Calculated properties

Task: estimate the DFT-r2SCAN result for half-Heusler TiPtGe (F-43m) (-1.5% biaxial strain in the (110) plane).
Answer: lowest optical phonon at the zone centre (negative if imaginary) 197.9 cm⁻¹, mean electronic relative permittivity 17.26 and long-wavelength refractive index (mean over directions) 4.155

Q: What does DFT-HSE06 give for W (Pm-3n) (-1.2% biaxial strain in the (110) plane)?
A: The lowest optical phonon at the zone centre (negative if imaginary) is 100.5 cm⁻¹.